We ran r2SCAN, from the Fermi surface on Fe2CrAl in Fm-3m and found that its average plasma frequency is 3.45 eV. When monoclinic CuRhHo2 in No. 11 is calculated with r2SCAN+rVV10, from the Fermi surface, the average plasma frequency is 4.18 eV. When orthorhombic Al8Co2Fe in No. 71 is calculated with r2SCAN, from the Fermi surface, the average plasma frequency is 2.79 eV. We ran r2SCAN, from the Fermi surface on orthorhombic AlFeSc in No. 38 and found that its average plasma frequency is 2.37 eV.